{"compound": "S5TaTe3W3", "space_group": "#6", "system": "point defect Br(S) (site 2 of 5), substitution level 1/10", "method": "r2SCAN-L", "density of states within about 0.4 eV of the Fermi level [states/eV per atom]": 0.316}
{"compound": "NbCrSi", "space_group": "P-62m", "system": "(10-10) surface, 5.7 Å film", "method": "r2SCAN meta-GGA", "remark": "doubtful", "work function [eV]": 4.19}
{"compound": "Gd2AgZn", "space_group": "P4/mmm", "system": "(110) surface, 10.1 Å film", "method": "DFT (PBEsol)", "work function [eV]": 3.23}
{"compound": "Ba2OTe", "space_group": "#129", "system": "point defect Sb(Te), 25% Sb doping", "method": "DFT-LDA", "remark": "doubtful: the moment doesn't fit the electron count, so bands are partly filled on this k-mesh", "net spin moment of the cell [μB]": 0.757, "largest spin moment on one atom [μB]": 0.184}
{"compound": "(001)-oriented CuMn4S8 surface", "space_group": "#216", "system": "13.8 Å thick film", "method": "PET-OMat-S (machine-learned potential)", "remark": "not the ground state", "surface energy [J/m2]": 0.35}
{"compound": "Cd3Hg2Se2S3", "space_group": "Imm2", "method": "Stillinger-Weber (force field)", "shear modulus (Hill average) [GPa]": 30.16, "Young's modulus (Hill average) [GPa]": 77.43, "highest zone-centre vibration of the computed cell [cm⁻¹]": 363.8, "energy of mixing from Cd3Hg2Se5 and Cd3Hg2S5 in the Imm2 structure [meV/atom]": 1.719, "Poisson's ratio (Hill average)": 0.284, "longitudinal speed of sound in a polycrystal [km/s]": 3.975}
{"compound": "(10-11)-oriented Co2CuSn4 surface", "space_group": "#166", "system": "10.5 Å thick film", "method": "r2SCAN+rVV10", "surface energy [J/m2]": 1.28}
{"compound": "Cd3O2S", "space_group": "Cc", "system": "(010) surface, 17.0 Å film", "method": "AM05", "ionization energy [eV]": 5.72}